Simulation summary

When polar orthorhombic (Pca21) HfO2 with Ho on 18.8% of the cation sites and compensating vacancies on 4.69% of the O sites (stress-free, one quasi-random Hf26Ho6O61 cell) is calculated with r²SCAN+rVV10 (remark: the polar phase is strongly distorted), the effective coordination number of Ho is 7.0, the mean bond length of Ho is 2.301 Å, the effective coordination number of Hf is 6.5, the mean bond length of Hf is 2.126 Å, the effective coordination number of O is 3.4 and the mean bond length of O is 2.149 Å.